| crystal | symmetry | method | reflectance (450 nm) [%] | reflectance (550 nm) [%] | reflectance (633 nm) [%] | reflectance (650 nm) [%] |
|---|---|---|---|---|---|---|
| BaZn₂AlSn | I4mm | DFT (r2SCAN) | 55 | 56 | 51 | 51 |